Task: estimate the HSEsol result for Cu3TaTeSe3 (space group R3m).
Answer: volume 23.3 Å³ per atom